Simulation summary

1. formation of CH3O* and H* from CH3OH* on the Ru(0001) slab with Cp preadsorbed at a surface density of 1.9 nm⁻², surface cell area 1.59 nm²: harmonic transition-state theory on rev-vdW-DF2 (remark: this method missed its lab check on clean surfaces' barriers; any barrier to entering the layer is left out) log10 of the reaction probability per collision from the gas (300 °C, if the layer doesn't block it) -1.4
2. the reaction MoO2F2* → MoOF2* + O* on Mo(110) precovered with 10.7 Si per nm², 1.12 nm² cell: harmonic transition-state theory on RPBE//rev-vdW-DF2 (remark: the barrier may be too high, as the path starts above the reactants' lowest state; may be too fast, as any rise to the separated fragments isn't counted) log10 of the reaction probability per collision from the gas (300 °C) -4.9
3. HCOOH* → HCO* + OH* elementary step on rhodium (111) with 1.9 acac ligands per square nanometre, 1.57 nm² cell, acac: acetylacetonate: harmonic transition-state theory on r²SCAN+rVV10//rev-vdW-DF2 (remark: the same calculation in rev-vdW-DF2 missed its lab check on clean surfaces' barriers; any barrier to entering the layer is left out; the slab's lower magnetic state isn't used) log10 of the reaction probability per collision from the gas (300 °C, if the layer doesn't block it) 0.0
4. reaction Ir(hfac)(CO)2* → Ir(CO)2* + hfac* on Ir(211) precovered with 7.7 CO per nm², 1.82 nm² cell, hfac: hexafluoroacetylacetonate: harmonic transition-state theory on r²SCAN+rVV10//rev-vdW-DF2 (remark: the same calculation in rev-vdW-DF2 missed its lab check on clean surfaces' barriers; only an estimate, as no saddle converged; may be too fast, as any rise to the separated fragments isn't counted) log10 of the reaction probability per collision from the gas (300 °C, if the layer doesn't block it) 0.0